Computed values

formula & space group & system & method & remark & result & expt. \\
\hline
calcium palladium oxide (CaPd$_{3}$O$_{6}$) & Cmmm, #65 & (0 0 1) slab & r2SCAN meta-GGA & may be polar & γ$_{surf}$ 1.47 J/m² & - \\
cadmium telluride (CdTe$_{2}$) & Pa-3, #205 & temperature: 600, bands: hse06, carriers: holes, doping: 19 & AMSET without the carriers' screening of phonons (r2SCAN's bands fitted to HSE06's, with spin-orbit coupling) & - & Seebeck coefficient calculated with AMSET at 600 K and a hole concentration of 10¹⁹ cm⁻³ 400 uV/K; AMSET-calculated p-type power factor maximized over carrier concentration at 600 K 25.6 μW/(cm K²); AMSET best-axis power factor S²σ at optimal hole doping at 600 K 25.6 μW/(cm K²); AMSET p-type PF_best/PF_worst at 600 K and the optimal doping for the best axis 1.0; figure of merit zT at 600 K and optimal hole doping, using an assumed value of κ$_{l}$ 0.87 & - \\
yttrium copper telluride (YCu$_{3}$Te$_{3}$) & R-3, #148 & - & r2SCAN meta-GGA & - & mass density 6.58 g/cm^3; energy relative to competing phases 45 meV per atom; cohesive energy of the solid 3.84 eV atom⁻¹ & YCu3Te3 (trigonal, P-3): density = 6.4 g/cm³ (directly measured, not X-ray) \\
Pb(CN)I & P3m1, #156 & - & optB86b-vdW & - & mass density 5.18 g/cm^3; energy relative to competing phases 442 meV per atom & - \\
Ni3InSn2 & P6/mmm & - & r2SCAN meta-GGA & - & magnetic moment per atom 0.00 μB/atom & - \\
LiGe & I41/amd & (001) surface & r2SCAN meta-GGA & - & γ$_{surf}$ 0.16 J/m² & - \\
InGeSiP & Pmm2 & - & r2SCAN+rVV10 & without LO-TO splitting & highest optical phonon frequency at Γ 447 cm⁻¹ & - \\
strontium lanthanum niobium oxide (Sr$_{2}$La$_{3}$Nb$_{3}$O$_{14}$) & C2, #5 & - & HSE06 hybrid DFT & - & calculated direct band gap 4.29 eV & - \\
magnesium mercury tin phosphide (MgHgSn$_{2}$P$_{4}$) & I-4, #82 & (2 1 1) slab & r2SCAN+rVV10 & - & γ$_{surf}$ 0.80 J/m² & - \\
Ag$_{2}$Cr$_{3}$Hf$_{4}$Si$_{3}$O$_{24}$ & P1, #1 & - & HSE06 hybrid DFT & - & calculated energy gap 1.72 eV & - \\
CoMn$_{2}$GeTe$_{2}$ & P6$_{3}$/mmc, #194 & - & r2SCAN meta-GGA & - & calculated energy gap 0.00 eV & - \\
La$_{2}$Ac$_{4}$O$_{6}$Te$_{3}$ & Fmmm, #69 & - & DD-r2SCANH with spin-orbit coupling & - & energy by which the lowest direct gap exceeds the band gap with the DD-r2SCANH functional 0.09 eV & - \\
scandium hafnium boride (ScHfB$_{4}$) & Pmma, #51 & - & r2SCAN meta-GGA & - & bulk modulus K 226 GPa & - \\
titanium beryllium antimonide (Ti$_{5}$BeSb$_{3}$) & P6$_{3}$/mcm, #193 & treated as non-magnetic & r2SCAN+rVV10 & - & mass density 6.68 g/cm^3; cohesive energy of the solid 4.68 eV atom⁻¹; density of states at the Fermi energy 0.436 per eV per atom & - \\
Ca$_{5}$MgZn$_{8}$O$_{2}$N$_{8}$ & P6$_{3}$mc, #186 & - & r2SCAN meta-GGA & - & magnetic moment per atom 0.00 μB/atom & - \\
Ag$_{2}$CuAsSe$_{2}$S$_{2}$ & Pmn2$_{1}$, #31 & - & r2SCAN+rVV10 & - & ΔH$_{f}$ -0.13 eV atom⁻¹ & - \\